Computed values

At the r²SCAN+D3(BJ)-ATM level, the point defect O_N (site 2 of 4) in ordered Sc0.625Al0.375N (space group P2/m) (1 of 16 replaced) shows a substitutional energy of -2.69 eV. According to PET-OMat-S (machine-learned potential), P substituting for S (site 3 of 3) in Hg5ZnS3Se3 (space group P3m1) (1 in 9) has a substitutional energy of 1.18 eV.